DFT results

When a near-interface N dangling bond back-bonded to two Ga and one Al for SiO2 on polar Al0.25Ga0.75N faces (0.8 Å into the Al0.25Ga0.75N from interface 2, the N face, (000-1), of Al0.25Ga0.75N against SiO2, total charge 0, reaction: N-H + H′2 → N-H′ + HH′) is calculated with HSE06 + transition-state theory with a kT/h prefactor (remark: one path at one site in one model; not checked against measurements), the lg(k_f/s⁻¹), ZPE-corrected, at 125 °C is -15.5, the lg(k_f/s⁻¹), ZPE-corrected, at 400 °C is -3.7, the decadic logarithm of the ZPVE-corrected rate constant of the reverse reaction in s⁻¹ at 125 °C is -15.5 and the decadic logarithm of the ZPVE-corrected rate constant of the reverse reaction in s⁻¹ at 400 °C is -3.7.
When F on O's site in amorphous InGaZnO4 (cooled at 270 K/ps) (at an O site originally bonded to Ga at 1.90 Å, Zn at 1.98 Å, Zn at 2.05 Å, In at 2.19 Å) is calculated with HSE06 (relaxed in HSE06) (remark: a learned potential made the glass; not checked against measurements; one site in one model), the Fermi level, counted upwards from the conduction band minimum, at which the ion takes two electrons and parts into a neutral O vacancy and a distant ion (charge +1) is 0.60 eV.